Q: What does r2SCAN meta-GGA give for C on O's site next to Lu on Hf's site in monoclinic HfO2 in P21/c (charge +3, on the O site with 3 Hf at 2.04 to 2.14 Å) (remark: such values missed their lab check)?
A: The initial-state shift in O 1s core-electron binding energy (ΔCEBE) from its perfect-crystal value, for a single atom 6.2 Å from the defect center is 0.76 eV.